BaAgGaGe2 [I-4m2] / r2SCAN / mean Bader atomic volume of barium 25.9 Å³ / mean Bader atomic volume of silver 21.7 Å³ / mean Bader atomic volume of gallium 19.8 Å³ / mean Bader atomic volume of germanium 23.5 Å³
Cs3Mn2Cl2F5 [I4/mmm] / r2SCAN+U / mean Bader atomic volume of cesium 31.9 Å³ / mean Bader atomic volume of manganese 11.0 Å³ / mean Bader atomic volume of chlorine 31.5 Å³ / mean Bader atomic volume of fluorine 15.0 Å³
Rb2HgO2 [I4/mmm] / r2SCAN / mean Bader atomic volume of rubidium 26.8 Å³ / mean Bader atomic volume of mercury 32.3 Å³ / mean Bader atomic volume of oxygen 18.0 Å³
SrZnF4 [P21/c] / r2SCAN / mean Bader atomic volume of strontium 16.7 Å³ / mean Bader atomic volume of zinc 8.7 Å³ / mean Bader atomic volume of fluorine 14.4 Å³
Mg6NiFeO8 [Pmmm] / r2SCAN+U / mean Bader atomic volume of magnesium 4.5 Å³ / mean Bader atomic volume of nickel 8.6 Å³ / mean Bader atomic volume of iron 8.8 Å³ / mean Bader atomic volume of oxygen 13.2 Å³
BaRhF6 [R-3] / r2SCAN / mean Bader atomic volume of barium 25.9 Å³ / mean Bader atomic volume of rhodium 10.4 Å³ / mean Bader atomic volume of fluorine 15.1 Å³
NaNpGeO5 [C2/c] / r2SCAN+U / mean Bader atomic volume of sodium 9.5 Å³ / mean Bader atomic volume of neptunium 15.1 Å³ / mean Bader atomic volume of germanium 8.1 Å³ / mean Bader atomic volume of oxygen 16.8 Å³
Cs3As2Br6Cl3 [P-3m1] / r2SCAN+rVV10 / mean Bader atomic volume of cesium 36.6 Å³ / mean Bader atomic volume of arsenic 15.5 Å³ / mean Bader atomic volume of bromine 36.0 Å³ / mean Bader atomic volume of chlorine 30.0 Å³
LiDyO2 [Pnma] / r2SCAN / mean Bader atomic volume of lithium 3.1 Å³ / mean Bader atomic volume of dysprosium 13.6 Å³ / mean Bader atomic volume of oxygen 16.3 Å³
PdIn3 [Pnma] / r2SCAN / mean Bader atomic volume of palladium 20.7 Å³ / mean Bader atomic volume of indium 21.9 Å³
Sr4CrTa3O12 [Im-3m] / r2SCAN+U / mean Bader atomic volume of strontium 16.2 Å³ / mean Bader atomic volume of chromium 7.7 Å³ / mean Bader atomic volume of tantalum 9.3 Å³ / mean Bader atomic volume of oxygen 12.9 Å³
ErPt3Al5 [Pnma] / r2SCAN / mean Bader atomic volume of erbium 16.2 Å³ / mean Bader atomic volume of platinum 34.1 Å³ / mean Bader atomic volume of aluminum 6.7 Å³
Te2O5 [P21] / r2SCAN / mean Bader atomic volume of tellurium 14.0 Å³ / mean Bader atomic volume of oxygen 14.4 Å³
K2Na2F5 [C2/m] / r2SCAN / mean Bader atomic volume of potassium 18.9 Å³ / mean Bader atomic volume of sodium 8.5 Å³ / mean Bader atomic volume of fluorine 17.1 Å³
Ca3Pd4Zn4 [Immm] / r2SCAN / mean Bader atomic volume of calcium 14.2 Å³ / mean Bader atomic volume of palladium 26.5 Å³ / mean Bader atomic volume of zinc 18.0 Å³
RbTl2F3 [Pmc21] / r2SCAN+rVV10 / mean Bader atomic volume of rubidium 23.6 Å³ / mean Bader atomic volume of thallium 27.5 Å³ / mean Bader atomic volume of fluorine 15.5 Å³
Nb3VO8 [Cm] / r2SCAN+U / mean Bader atomic volume of niobium 9.9 Å³ / mean Bader atomic volume of vanadium 9.5 Å³ / mean Bader atomic volume of oxygen 14.6 Å³
LiUGeO5 [C2/c] / r2SCAN+U / mean Bader atomic volume of lithium 3.9 Å³ / mean Bader atomic volume of uranium 15.6 Å³ / mean Bader atomic volume of germanium 7.7 Å³ / mean Bader atomic volume of oxygen 16.7 Å³
Hf3Ni5 [Cmcm] / r2SCAN / mean Bader atomic volume of hafnium 13.4 Å³ / mean Bader atomic volume of nickel 14.9 Å³
Na2PaCl6 [P42/mnm] / r2SCAN+rVV10 / mean Bader atomic volume of sodium 9.1 Å³ / mean Bader atomic volume of protactinium 19.7 Å³ / mean Bader atomic volume of chlorine 35.5 Å³
NpZrS4 [C2/m] / r2SCAN+rVV10 / mean Bader atomic volume of neptunium 18.9 Å³ / mean Bader atomic volume of zirconium 12.6 Å³ / mean Bader atomic volume of sulfur 29.8 Å³
Sr2PdAu [P21/m] / r2SCAN / mean Bader atomic volume of strontium 21.0 Å³ / mean Bader atomic volume of palladium 35.0 Å³ / mean Bader atomic volume of gold 36.6 Å³
Rh5Pt4 [I4/mmm] / r2SCAN / mean Bader atomic volume of rhodium 13.5 Å³ / mean Bader atomic volume of platinum 15.6 Å³
SrMg2ZnGa [I4mm] / r2SCAN / mean Bader atomic volume of strontium 21.2 Å³ / mean Bader atomic volume of magnesium 9.8 Å³ / mean Bader atomic volume of zinc 38.0 Å³ / mean Bader atomic volume of gallium 41.5 Å³
Cs3NiF7 [P4/mbm] / r2SCAN+U / mean Bader atomic volume of cesium 34.0 Å³ / mean Bader atomic volume of nickel 6.0 Å³ / mean Bader atomic volume of fluorine 14.9 Å³
C7H5BrCl2O2 [P-1] / r2SCAN+rVV10 / mean Bader atomic volume of carbon 9.1 Å³ / mean Bader atomic volume of hydrogen 5.3 Å³ / mean Bader atomic volume of oxygen 14.6 Å³ / mean Bader atomic volume of bromine 33.2 Å³ / mean Bader atomic volume of chlorine 28.7 Å³
CuGa3 [P4/mmm] / r2SCAN / mean Bader atomic volume of copper 13.1 Å³ / mean Bader atomic volume of gallium 16.3 Å³
Ca2Pt4ZnGe3 [P-4m2] / r2SCAN / mean Bader atomic volume of calcium 13.5 Å³ / mean Bader atomic volume of platinum 24.3 Å³ / mean Bader atomic volume of zinc 13.4 Å³ / mean Bader atomic volume of germanium 16.2 Å³
CrFeRh4Ga2 [P4/mmm] / r2SCAN / mean Bader atomic volume of chromium 9.8 Å³ / mean Bader atomic volume of iron 10.0 Å³ / mean Bader atomic volume of rhodium 16.5 Å³ / mean Bader atomic volume of gallium 11.2 Å³
BaNd2ZnS5 [I4/mcm] / r2SCAN / mean Bader atomic volume of barium 26.3 Å³ / mean Bader atomic volume of neodymium 18.5 Å³ / mean Bader atomic volume of zinc 12.3 Å³ / mean Bader atomic volume of sulfur 27.4 Å³
GdMo2SbO9 [C2/c] / r2SCAN / mean Bader atomic volume of gadolinium 14.1 Å³ / mean Bader atomic volume of molybdenum 11.0 Å³ / mean Bader atomic volume of antimony 22.7 Å³ / mean Bader atomic volume of oxygen 16.3 Å³
LiGaCr4Se8 [F-43m] / r2SCAN / mean Bader atomic volume of lithium 3.6 Å³ / mean Bader atomic volume of gallium 15.6 Å³ / mean Bader atomic volume of chromium 10.7 Å³ / mean Bader atomic volume of selenium 29.2 Å³